DFT results

Zr2AlN MAX phase; DFT (r2SCAN); E_surf for the lowest-energy termination of the most easily formed face in the N-rich limit 1.61 J/m^2; N-rich-limit work function ϕ of the energetically favoured termination of the easiest-to-form face 3.65 eV
ScMoGe (Pnma); r2SCAN, for its lowest face; surface energy 1.76 J/m^2; workfunction ϕ 4.30 eV
hexagonal Sc3Hf2Sb3 (scandium hafnium antimonide) (P63/mcm); r2SCAN+rVV10; bulk modulus K 99 GPa
rhombohedral Li4Hf3S8 (lithium hafnium sulfide) (R-3m); r2SCAN+rVV10; ΔE_f -1.7 eV atom⁻¹
monoclinic Ge2SiAs3 (C2/m); r2SCAN+rVV10; ΔE_f -0.1 eV atom⁻¹
orthorhombic intermetallic YNi2Ga5 (Immm); DFT (r2SCAN); shear modulus 53 GPa; Young modulus 137 GPa
trigonal HfZr3C2 (hafnium zirconium carbide) (P-3m1); DFT (r2SCAN); V/N 17 Å³/atom
trigonal intermetallic NaLi2LaBi2 (P-3m1), interstitial H atom; a hydrogen-like model (on r2SCAN+rVV10's band mass) (remark: a hydrogen-like estimate); depth of the deepest CTL from the closest band edge 0.01 eV; acceptor ionisation energy (E_A − E_V) 0.01 eV